DFT results

LDA gives Co4PdFe (Pmm2) a volume of 11.0 A^3/atom.

MACE-MPA-0+D3(BJ) (machine-learned potential) predicts that YBiCu2Te4 (P2/m) has a formation energy per atom of -0.45 eV/atom.

MACE-MPA-0 (machine-learned potential) gives Cl1 Cs1 Ge1 O6 (#149) (-0.8% uniaxial strain along [11-20]) a total energy per atom referenced to zero strain of -2.249 meV/atom and a tension-positive uniaxial stress of 1.033 GPa.

GGA-PBEsol gives C5 Hf1 Ta2 Ti1 V1 (#6) (+2.4% biaxial strain in the (001) plane, other dimensions held) a DOS within ~0.4 eV of EF of 0.339 states/eV per atom, a total energy per atom referenced to zero strain of 25.44 meV/atom and an average in-plane normal stress (+ tensile, − compressive) of 15.20 GPa.

optB86b-vdW gives Co1 Fe2 Mn3 (#10) a DOS within ~0.4 eV of EF of 1.310 states/eV per atom and a largest local spin magnetic moment μ_spin of 1.166 μB.

optB88-vdW gives Hf1 Ni3 P4 Pd1 Ti2 (#6) (+1% biaxial strain in the (001) plane) a DOS within ~0.4 eV of EF of 0.391 states/eV per atom.

vdW-DF-C09 gives Mo1 Nb7 (#123) (+1.5% biaxial strain in the (110) plane, other dimensions held) a computed bandgap energy of 0.00 eV.

PBEsol+DMFT predicts that NbFe2Co8 (C2/m) (+5.4% shear strain between [010] and [100]) has a long-time d-shell moment in the paramagnet (maximum over sites) of 1.633 μB, a maximum short-time (τ = 0) d-shell moment of 2.296 μB and a QP mass enhancement of 2.317.

GGA-PBEsol predicts that Zn2SSe (Cm) has a total energy with respect to the Cm configuration with 44% unlike-atom pairs of 1.113 meV/atom.

r²SCAN predicts that CrCo4Al3 (P4/mmm) has a formation energy per atom of -0.37 eV/atom.

PBEsol+D3(BJ) gives Sn3 Te1 (#123) a volume of 27.9 A^3/atom.

PET-MAD-S 1.6 (machine-learned potential) predicts that Al3 Zr2 (#43) (-1% biaxial strain in the (001) plane) has a volume of 18.3 A^3/atom.